trigonal Ti2V4O9 (space group P-3c1, trigonal), element: V by r2SCAN+U (U by linear response) => band gap by r2SCAN+U, with its own U and no V 2.74 eV